DFT results

Within EAM (force field), B2 nickel monoaluminide (under uniaxial strain of +2.4% in the [001] direction) is found to have an energy relative to the unstrained cell of 1.204 meV/atom and a uniaxial stress, positive in tension of 1.380 GPa. α-PbSnF4 (P4/nmm) was studied in rev-vdW-DF2, where its volume equals 16.2 Å³/atom. Within r2SCAN, B3AlN2As2 (P3m1) is found to have a density of states within about 0.2 eV of the Fermi level of 0.026 states/eV per atom. RbFeF4 (rubidium iron tetrafluoride) (P4/mmm) (biaxial ε∥ = +3%, (001) plane) was studied in r2SCAN (remark: doubtful: the result may have an error that comes from the set-up or the analysis), where its largest spin moment on one atom equals 3.925 μB. Within rVV10, ordered W0.75Mo0.25Te2 (P-6m2) is found to have a density of 8.672 g/cm³, a mean distance to the nearest neighbour of 2.768 Å, a lattice constant a of 3.597 Å, a lattice constant c of 28.50 Å and a mean distance from the Te site to its 3 nearest neighbours of 2.768 Å. NaHS (P21/m) (+5.4% shear strain between [001] and [010]) was studied in GW (G0W0 from PBE), where its theoretical smallest direct gap equals 5.246 eV. TaSi3C4 (P3m1) was studied in PBE, where its bulk modulus equals 205 GPa. Within MACE-MPA-0 (machine-learned potential), AlCdCuO3 (P3m1) (remark: without LO-TO splitting) is found to have a top optical phonon of 566 cm-1. Within optB88-vdW, ordered Hf0.8Zr0.2Se2 (P-3m1) is found to have a theoretical band gap of 0.24 eV. Within PBE, SnNbSi4Ge6 (C222) (remark: doubtful) is found to have a density of states within about 0.4 eV of the Fermi level of 0.312 states/eV per atom. Within PBE, ordered Cd0.5Mg0.5Al2O4 (F-43m) is found to have a density of 4.277 g/cm³, a mean distance to the nearest neighbour of 1.960 Å, a lattice constant a of 8.333 Å and a mean distance from the Mg site to its 4 nearest neighbours of 2.009 Å. Within LDA, PdPtFe2 (Cmmm) (same cell size and shape as Fe2PtNi) is found to have a density of states within about 0.2 eV of the Fermi level of 0.638 states/eV per atom, a mean Fermi velocity of 4.318 10⁵ m/s, a spin polarisation near the Fermi level of -29.52 % and a largest spin moment on one atom of 2.724 μB. Ba2YNbO6 (Fm-3m) (+1.5% biaxial strain in the (001) plane) was studied in r2SCAN (remark: doubtful), where its mean electron mass equals 0.74 m_e. Within r2SCAN, ordered Hf0.75Ti0.25O2 (Cmmm) is found to have an energy of formation of -3.64 eV/atom. Within r2SCAN, rock-salt VN (Fm-3m) is found to have a density of states within about 0.2 eV of the Fermi level of 0.838 states/eV per atom and a mean Fermi velocity of 4.386 10⁵ m/s. K2TaNbO6 (Pm) (+3% uniaxial strain along [001]) was studied in PBEsol, where its volume equals 12.9 Å³/atom. NaFeAs (sodium iron arsenide) (P4/nmm) (biaxial ε∥ = -3%, (001) plane) was studied in r2SCAN, where its net moment equals 0.00 μB/atom. Within MS2, Mo4Cr2NbHf (P4/mmm) (remark: doubtful: the average over energy may be far from the value at the Fermi level itself, and can even change the other way) is found to have a density of states within about 0.2 eV of the Fermi level of 0.704 states/eV per atom. A sheet of Hf2Pt2Se3S5 (+1.5% biaxial strain in its plane) was studied in HSE06@PBE, where its ionization energy equals 6.26 eV. Within PBE+D3(BJ), ordered InSe0.5S0.5 (R3m) ((0001)-plane biaxial strain: +1.5%, cell clamped out of plane) (remark: without LO-TO splitting) is found to have a top optical phonon of 251 cm-1. Within PBE, Ru7Nb5TaTi (Amm2) (under uniaxial strain of +2% in the [100] direction) is found to have a density of states within about 0.4 eV of the Fermi level of 0.892 states/eV per atom and a uniaxial stress, positive in tension of 4.684 GPa. Within r²SCAN+rVV10, NbReS2Se2 (P-6m2) (+3% biaxial strain in the (0001) plane, other dimensions held) is found to have a theoretical band gap of 0.00 eV. Ge3N4 (trigermanium tetranitride) (P31c) was studied in PBEsol, where its theoretical smallest direct gap equals 2.263 eV. Within WC, Al2ZnP2I2 (P1) is found to have a hole mass (harmonic mean over directions) of 0.666 m_e. CoKO2 (Cmme) (biaxial ε∥ = +2%, (001) plane) was studied in LDA (remark: doubtful), where its hole mass (harmonic mean over directions) equals 9.003 m_e. Within r²SCAN+rVV10, ordered Si3.5Ge0.5C3 (R3m) (at 1 GPa) (remark: doubtful: the k-mesh, or the interpolation on it, may be too coarse) is found to have a volume of 11.7 Å³/atom. Within PET-MAD-S 1.6 (machine-learned potential), Ga3As2Sb (I-4m2) is found to have an energy of formation of -0.35 eV/atom. Ni3Cu4 (C2/m) (+1.5% uniaxial strain along [010], other dimensions held) was studied in PBEsol, where its net moment equals 0.03 μB/atom. SnSrS2 (P2_1/c) was studied in LDA, where its energy of formation equals -1.44 eV/atom. Within MS2, L11 CuPt (R-3m) (on the lattice of NiPt) (remark: doubtful) is found to have a density of states within about 0.2 eV of the Fermi level of 0.410 states/eV per atom. Within PBEsol, AuAgSc2 (Fm-3m) is found to have a density of 8.591 g/cm³, a mean distance to the nearest neighbour of 2.915 Å, a lattice constant a of 6.733 Å and a mean distance from the Sc site to its 8 nearest neighbours of 2.915 Å. A sheet of WSe2 was studied in HSE06, where its theoretical smallest direct gap equals 2.011 eV.